| crystal | space group | method | remark | formation energy [eV per atom] |
|---|---|---|---|---|
| tetragonal CdMnGe | P4/nmm, tetragonal | DFT (r2SCAN) | - | -0.03 |
| orthorhombic CaPdAl4 | Cmcm, orthorhombic | PET-OMat-S (machine-learned potential) | - | -0.49 |
| tetragonal ScPdLiAl | I-4m2, tetragonal | BLYP | - | -0.71 |
| tetragonal BaSnO2Br2 | P4mm, tetragonal | DFT (PBEsol) | doubtful: it includes the strain energy of another functional's geometry | -1.54 |
| monoclinic CdHg4Se3Te2 | Cm, monoclinic | DFT (r2SCAN) | - | -0.30 |
| tetragonal GdAu2Ge2 | I4/mmm, tetragonal | DFT (r2SCAN) | doubtful: it includes the strain energy of another functional's geometry | -0.50 |
| tetragonal Hf2TaGe2 | P4/mbm, tetragonal | hybrid DFT (HSE06) | - | -0.74 |
| orthorhombic SrCo2Ga2 | Fddd, orthorhombic | mBEEF | doubtful: it includes the strain energy of another functional's geometry | -0.21 |
| orthorhombic C2N2Te3 | Pnma, orthorhombic | DFT (r2SCAN) | doubtful: it includes the strain energy of another functional's geometry | 0.49 |
| orthorhombic In8B2AsPSb8 | C222, orthorhombic | MACE-MPA-0 (machine-learned potential) | - | 0.07 |
| tetragonal TiCoAl2 | P4/mmm, tetragonal | DFT (PBEsol) | - | -0.51 |
| trigonal SrZn7O8 | P3m1, trigonal | MACE-MPA-0+D3(BJ) (machine-learned potential) | - | -1.70 |
| orthorhombic Cr5Co | Cmmm, orthorhombic | DFT (PBEsol) | doubtful | 0.07 |
| tetragonal MgY3Ga2 | P4/mmm, tetragonal | vdW-DF2 | - | -0.39 |
| Sr2YO3F | P4/nmm | DFT (r2SCAN) | - | -3.48 |
| monoclinic LaAlCl6 | C2, monoclinic | rev-vdW-DF2 | - | -2.08 |
| rhombohedral CsICl6 | R-3, rhombohedral | rSCAN | - | -0.79 |
| LiMgPtBi | F-43m | DFT (r2SCAN) | - | -0.50 |
| SnPt2SSe5 | P3m1 | r²SCAN+rVV10 | - | -0.44 |
| monoclinic Co2Pt2Ni3 | Cm, monoclinic | r²SCAN+rVV10 | doubtful: it includes the strain energy of another functional's geometry | -0.09 |
| VWS3Se | P3m1 | DFT (PBEsol) | doubtful: it includes the strain energy of another functional's geometry | -0.88 |
| orthorhombic K4Cu2AsSb | Amm2, orthorhombic | revTPSS | doubtful: it includes the strain energy of another functional's geometry | -0.27 |
| orthorhombic Ge3SnS2Se2 | Pmm2, orthorhombic | DFT (r2SCAN) | - | -0.22 |
| monoclinic Ti2CoAl4 | Cm, monoclinic | DFT-LDA | doubtful: it includes the strain energy of another functional's geometry | -0.33 |
| tetragonal Mg2Zn3S5 | I-4m2, tetragonal | DFT (PBEsol) | - | -1.04 |
| cubic LiNi3C | Pm-3m, cubic | MS-PBEl | - | 0.03 |
| monoclinic SrLaAgZn | Cm, monoclinic | DFT (PBEsol) | - | -0.20 |
| rhombohedral VAu | R-3m, rhombohedral | DFT (PBEsol) | - | 0.16 |
| thortveitite-type Sc2Ge2O7 | C2/m | vdW-DF | - | -2.60 |
| hexagonal Hf3Rh2PdAl3 | P-62m, hexagonal | DFT-LDA | doubtful: it includes the strain energy of another functional's geometry | -0.84 |
| tetragonal Pd6AgAuZn4 | I4/mmm, tetragonal | BEEF-vdW | doubtful: it includes the strain energy of another functional's geometry | -0.41 |
| trigonal Cu6Hf2TiAs6 | P-31m, trigonal | hybrid DFT (HSE06) | doubtful: it includes the strain energy of another functional's geometry | -0.51 |